crystal & symmetry & system & functional & remark & result \\
\hline
the reaction Ni(tmeda)Cl2* + AlH(CH3)2* → Ni(tmeda)Cl* + AlH(CH3)2Cl* on Al-terminated Ni2Al3(10-11) & - & tmeda: tetramethylethylenediamine & harmonic transition-state theory on rev-vdW-DF2 & this method missed its lab check on barriers; a lower path, on which other bonds change too, may exist; a much lower path may exist & log10 of the forward rate constant in s⁻¹ (200 °C, per site at unit coverages) -0.1; log10 of the forward rate constant in s⁻¹ (300 °C, per site at unit coverages) 2.2; log10 of the forward rate constant in s⁻¹ (400 °C, per site at unit coverages) 3.8; log10 of the backward rate constant in s⁻¹ (300 °C, per site at unit coverages) -1.5 \\
c-silicon & - & complex formed by an As substitutional and a Te substitutional, net spin moment: 1 μB for charge +2, 0 μB for charge +1 & r²SCAN + one-dimensional multiphonon theory with HSE06 coupling & it has rearranged away from the named sites; the pair isn't bound at some charges; one vibration describes it poorly; one charge would lose its carrier to a band; such values missed their lab check badly, and real capture can be far faster & direct multiphonon capture cross-section at 300 K (hole capture at charge +1) 9.2e-20 cm² \\
amorphous Ga2O3 & - & Ga atom (bonded to 5 O at 1.90 to 1.93 Å), defect-free, quenched sample 7 & r²SCAN with semicore states & such values missed their lab check; a learned potential made the glass & quadrupole coupling C_Q of ⁷¹Ga -16.6 MHz \\
In on P's site near the interface of pseudomorphic In0.5Ga0.5As on InP(001) & - & 2.1 Å into the InP from interface 1, at a site bonded to 4 In & HSE06 & one site in one model; one charge is only metastable; this method missed its lab check & transition level above valence band of InP (-1/-2) 1.35 eV; transition level below conduction band of InP (-1/-2) -0.03 eV \\
ordered Hf$_{0.5}$Zr$_{0.5}$O$_2$ & Pc & Hf-site Mn, polar orthorhombic phase, Hf and Zr in alternate (001) planes, charge -1, spin 2, about C1 symmetry, nucleus: Hf with 7 O at 2.04 to 2.28 Å, 3.69 Å from the atom with the most spin, mean of 2 alike & HSE06 & hardly checked against measurements for such a metal; the isotropic part lacks core polarization & isotropic ¹⁷⁷Hf hyperfine coupling a 0.61 MHz; axial ¹⁷⁷Hf hyperfine coupling b (A∥ = a + 2b) 0.12 MHz \\
α-AlF3(01-12) at its fivefold site & - & ligand transfer F* + Si(CH3)3(NMe2) → NMe2* + SiF(CH3)3, which hands NMe2 to a top Al atom (originally bonded to 5 F), 1.92 nm² cell & r²SCAN+rVV10 & this method missed its lab check on barriers & activation barrier (from the adsorbed state) 1.46 eV; transition-state energy (relative to the separated reactants) -0.10 eV; reverse barrier (from the adsorbed products) 0.54 eV \\
Ta(NH$_3$)F$_5$* → TaF$_5$* + NH$_3$* on the N-terminated ε-TaN(10-11) surface & - & - & r²SCAN+rVV10//rev-vdW-DF2 & the same calculation in rev-vdW-DF2 missed its lab check & activation barrier from the adsorbed reactant 0.95 eV \\
zinc-blende gallium phosphide & - & complex formed by Ga-site Cd and Ga-site Zn, charge -1, spin 1/2, about Cs symmetry, nucleus: P with 4 Ga at 2.36 to 2.37 Å, 7.55 Å from the atom with the most spin & HSE06 & - & net spin on the atom (in its Voronoi cell) 0.026 electrons; net s spin on the atom (in its PAW sphere) 0.001 electrons; net p spin on the atom (in its PAW sphere) 0.017 electrons \\
bare Rh(111) & - & C atom (in C8H13Pt; bonded to 3 H and Pt; C-Pt 2.05 Å) of the adsorbed product of the step Pt(MeCp)Me3 → Pt(MeCp)Me2* + Me*, coverage 1.01 per nm² & PBEsol ΔSCF on r²SCAN+rVV10 geometries & not checked against measurements; the product may have lower forms; a charge-transfer final state, so the main line may lie higher & core-level C 1s binding-energy shift (relative to C bonded to 3 H and Pt in gaseous Pt(MeCp)Me3, after adding the adsorbate-free surface's work function) -0.67 eV \\
additional O atom in a-W$_{39}$Si$_{23}$N$_{38}$ & - & single model, transition state limiting the easiest long-range path, neighbours Si (1.70 Å), Si (1.81 Å), N (2.34 Å), ZPE not included & PBEsol on rescaled r²SCAN geometries & not checked against measurements; for H in metallic glasses such barriers are mostly above the measured ones; a learned potential made the glass & activation energy of permeation (per atom, from triplet O2 gas) -0.76 eV \\
the gas-phase ligand exchange ScCl3 + SiF4 → ScCl2F + SiClF3 & - & - & transition-state theory with Eckart tunneling on ωB97M-V//ωB97X-D3(BJ) & not checked against measurements; part of the path wasn't followed, so the barrier may be higher & log10 of the rate constant in cm³ molecule⁻¹ s⁻¹ (100 °C, high-pressure limit) -15.0; log10 of the rate constant in cm³ molecule⁻¹ s⁻¹ (200 °C, high-pressure limit) -14.8; log10 of the rate constant in cm³ molecule⁻¹ s⁻¹ (300 °C, high-pressure limit) -14.7; log10 of the rate constant in cm³ molecule⁻¹ s⁻¹ (400 °C, high-pressure limit) -14.6 \\
antipolar orthorhombic (Pbca) Hf0.5Zr0.5O2 with Al on 6.25% of the cation sites and Cl on 3.12% of the anion sites & - & stress-free, one quasi-random Hf15Zr15Al2O62Cl2 cell & LDA & not checked against measurements & shortest edge of the pseudocubic cell 4.962 Å; middle edge of the pseudocubic cell 5.027 Å; longest edge of the pseudocubic cell 5.217 Å \\